DFT results

## W4V5Ti [P4/mmm, tetragonal]
r2SCAN meta-GGA results
DOS at EF with SOC: 0.95 per eV per atom
cohesive energy including spin-orbit coupling: 5.85 eV atom⁻¹

## Tc3U2Si5 [P4/mnc, tetragonal]
r2SCAN meta-GGA results
DOS at EF with SOC: 0.71 per eV per atom